## 3C-SiC [F-43m], Rh on Si's site, charge +1, no free-carrier scattering, 1e20 defects/cm³
PBEsol (partly with r²SCAN force constants) + T-matrix and Boltzmann transport results
remark: the same calculation in r2SCAN missed its lab check on dopants that give free carriers; the defect's scattering is probably a little low; may not be converged in the phonon mesh; from a small supercell, whose images affect the defect strongly
suppression of the phonon thermal conductivity at 300 K: 59 %
increase in thermal resistivity at 300 K: 3.0 m K/kW

## corundum-type gallium sesquioxide, Ga-site Mg, charge state -1, free-carrier scattering neglected, defect concentration 1 × 10²⁰ cm⁻³, directionally averaged
HSE06 (partly with r²SCAN force constants) + T-matrix and Boltzmann transport results
remark: the same calculation in r2SCAN missed its lab check on dopants that give free carriers; the defect's scattering is probably a little low
suppression of the phonon thermal conductivity at 300 K: 3.0 %
increase in thermal resistivity at 300 K: 2.1 m K/kW

## bixbyite diindium trioxide, In-site C, C displaced from the C2 In site (C_i–V_In-like), q = +1, without phonon-carrier scattering, 1×10²⁰ defects/cm³
PBEsol (partly with r²SCAN force constants) + T-matrix and Boltzmann transport results
remark: the same calculation in r2SCAN missed its lab check on dopants that give free carriers; the defect's scattering is probably a little low; rough, as an atom is too loosely held to be harmonic
suppression of the phonon thermal conductivity at 300 K: 34 %
increase in thermal resistivity at 300 K: 40 m K/kW

## baddeleyite-type hafnium(IV) oxide, Hf-site Sn, charge state -2, free-carrier scattering neglected, defect concentration 1 × 10²⁰ cm⁻³, directionally averaged
r²SCAN + T-matrix and Boltzmann transport results
remark: this method missed its lab check on dopants that give free carriers; the defect's scattering is probably a little low; the host's anharmonic force constants fit less well than usual
suppression of the phonon thermal conductivity at 300 K: 17 %
increase in thermal resistivity at 300 K: 16 m K/kW

## wurtzite ZnO [P63mc], Mo on Zn's site, charge +4, no free-carrier scattering, 1e20 defects/cm³, averaged over directions
PBEsol (partly with r²SCAN force constants) + T-matrix and Boltzmann transport results
remark: the same calculation in r2SCAN missed its lab check on dopants that give free carriers; the defect's scattering is probably a little low; the change in the bonds probably reaches beyond the atoms calculated; rough, as a distortion around the defect is nearly unstable
suppression of the phonon thermal conductivity at 300 K: 63 %
increase in thermal resistivity at 300 K: 37 m K/kW

## B3 aluminium arsenide, B at an interstitial site, q = +1, defect density 1×10²⁰ cm⁻³, without phonon-carrier scattering
r²SCAN + T-matrix and Boltzmann transport results
remark: this method missed its lab check on dopants that give free carriers; the defect's scattering is probably a little low
suppression of the phonon thermal conductivity at 300 K: 68 %
increase in thermal resistivity at 300 K: 21 m K/kW

## zinc-blende indium monophosphide, In-site Nb, q = +2, defect density 1×10²⁰ cm⁻³, without phonon-carrier scattering
r²SCAN + T-matrix and Boltzmann transport results
remark: this method missed its lab check on dopants that give free carriers; the defect's scattering is probably a little low
suppression of the phonon thermal conductivity at 300 K: 61 %
increase in thermal resistivity at 300 K: 25 m K/kW

## c-boron nitride, B-site P, charge state 0, 1×10²⁰ defects per cm³
r²SCAN + T-matrix and Boltzmann transport results
remark: this method missed its lab check
suppression of the phonon thermal conductivity at 300 K: 55 %
increase in thermal resistivity at 300 K: 1.5 m K/kW

## β-Si3N4 [P63/m], vacancy on N's site, 6h N site, charge +1, no free-carrier scattering, 1e20 defects/cm³, averaged over directions
PBEsol (partly with r²SCAN force constants) + T-matrix and Boltzmann transport results
remark: the same calculation in r2SCAN missed its lab check on dopants that give free carriers; the defect's scattering is probably a little low; this method makes the pure crystal's conductivity far too high; a defect's relative effect may be much too large; a lower structure may have been missed; this charge state may not be the stable one
suppression of the phonon thermal conductivity at 300 K: 57 %

## diamond cubic elemental silicon, substitutional Tl atom, q = -1, defect density 1×10²⁰ cm⁻³, without phonon-carrier scattering
r²SCAN + T-matrix and Boltzmann transport results
remark: this method missed its lab check on dopants that give free carriers
suppression of the phonon thermal conductivity at 300 K: 65 %
increase in thermal resistivity at 300 K: 11 m K/kW

## rutile tin(IV) oxide [P4_2/mnm], Sn-site Na, charge state -3, free-carrier scattering neglected, defect concentration 1 × 10²⁰ cm⁻³, directionally averaged
HSE06 (partly with r²SCAN force constants) + T-matrix and Boltzmann transport results
remark: the same calculation in r2SCAN missed its lab check on dopants that give free carriers; the defect's scattering is probably a little low; the change in the bonds probably reaches beyond the atoms calculated
suppression of the phonon thermal conductivity at 300 K: 30 %
increase in thermal resistivity at 300 K: 8.9 m K/kW

## zinc-blende GaAs [F-43m], interstitial Li, charge +1, no free-carrier scattering, 1e20 defects/cm³
HSE06 (partly with r²SCAN force constants) + T-matrix and Boltzmann transport results
remark: the same calculation in r2SCAN missed its lab check on dopants that give free carriers; the defect's scattering is probably a little low
suppression of the phonon thermal conductivity at 300 K: 16 %
increase in thermal resistivity at 300 K: 4.2 m K/kW

## zinc-blende boron monoarsenide, As-site F, neutral, F relaxed off-center, defect concentration 1 × 10²⁰ cm⁻³
PBEsol (partly with r²SCAN force constants) + T-matrix and Boltzmann transport results
remark: the same calculation in r2SCAN missed its lab check; from a small supercell, whose images affect the defect strongly
suppression of the phonon thermal conductivity at 300 K: 92 %
increase in thermal resistivity at 300 K: 9.6 m K/kW

## C [Fd-3m], Al on C's site, charge +1, 2 unpaired electrons, no free-carrier scattering, 1e20 defects/cm³
PBEsol (partly with r²SCAN force constants) + T-matrix and Boltzmann transport results
remark: the same calculation in r2SCAN missed its lab check on dopants that give free carriers; leaves out scattering by the defect's spin or reorientation; rough, as its spin state depends on the k-points
suppression of the phonon thermal conductivity at 300 K: 73 %
increase in thermal resistivity at 300 K: 1.1 m K/kW

## IGZO [R3m], Zn-site B, ordered approximant, 1e20 defects/cc, each with charge +1, excl. free-carrier scattering, directional avg.
r²SCAN + T-matrix and Boltzmann transport results
remark: this method missed its lab check on dopants that give free carriers; the defect's scattering is probably a little low; the real, disordered material conducts heat much less well; probably a little high, from the phonon mesh
suppression of the phonon thermal conductivity at 300 K: 20 %
increase in thermal resistivity at 300 K: 10 m K/kW

## α-gallium mononitride, Ga-site Y, neutral defects, 1 × 10²⁰ cm⁻³, directionally averaged
r²SCAN + T-matrix and Boltzmann transport results
remark: this method missed its lab check
suppression of the phonon thermal conductivity at 300 K: 48 %
increase in thermal resistivity at 300 K: 3.9 m K/kW

## α-beryllium monoxide, Be-site Cr, 1 × 10^20 defects per cm^3, each with charge -1 and 5 unpaired electrons, no scattering by free carriers, mean over crystal directions
r²SCAN + T-matrix and Boltzmann transport results
remark: this method missed its lab check on dopants that give free carriers; the defect's scattering is probably a little low; leaves out scattering by the defect's spin or reorientation
suppression of the phonon thermal conductivity at 300 K: 59 %
increase in thermal resistivity at 300 K: 4.0 m K/kW

## α-aluminum(III) oxide [R-3c], Al-site Ag, orientationally averaged, 1×10²⁰ cm⁻³ defects in the -2 charge state, Ag displaced from the lattice site on relaxation, without phonon–carrier scattering
PBEsol (partly with r²SCAN force constants) + T-matrix and Boltzmann transport results
remark: the same calculation in r2SCAN missed its lab check on dopants that give free carriers; the defect's scattering is probably a little low; may not be converged in the phonon mesh
suppression of the phonon thermal conductivity at 300 K: 34 %
increase in thermal resistivity at 300 K: 14 m K/kW

## rock-salt magnesium monoxide, Mg-site Au, q = +1, S = 2/2, without phonon–carrier scattering, n_def = 1×10²⁰ cm⁻³
PBEsol (partly with r²SCAN force constants) + T-matrix and Boltzmann transport results
remark: the same calculation in r2SCAN missed its lab check on dopants that give free carriers; the defect's scattering is probably a little low; leaves out scattering by the defect's spin or reorientation
suppression of the phonon thermal conductivity at 300 K: 31 %
increase in thermal resistivity at 300 K: 8.4 m K/kW

## wurtzite aluminium nitride, Al-site Ti, charge state +1, free-carrier scattering neglected, defect concentration 1 × 10²⁰ cm⁻³, directionally averaged
HSE06 (partly with r²SCAN force constants) + T-matrix and Boltzmann transport results
remark: the same calculation in r2SCAN missed its lab check on dopants that give free carriers; the defect's scattering is probably a little low
suppression of the phonon thermal conductivity at 300 K: 33 %
increase in thermal resistivity at 300 K: 1.4 m K/kW

## zinc-blende Ge0.5Si0.5, Si-site Zr, ordered cell, q = 0, Zr relaxed off-site, n_def = 1e20 cm⁻³
PBEsol (partly with r²SCAN force constants) + T-matrix and Boltzmann transport results
remark: the same calculation in r2SCAN missed its lab check; from a small supercell, whose images affect the defect strongly; the real, disordered material conducts heat much less well
suppression of the phonon thermal conductivity at 300 K: 70 %
increase in thermal resistivity at 300 K: 21 m K/kW

## zinc-blende AlP [F-43m], As on Al's site, neutral, 1e20 defects/cm³
HSE06 (partly with r²SCAN force constants) + T-matrix and Boltzmann transport results
remark: the same calculation in r2SCAN missed its lab check; from a small supercell, whose images affect the defect strongly
suppression of the phonon thermal conductivity at 300 K: 66 %
increase in thermal resistivity at 300 K: 18 m K/kW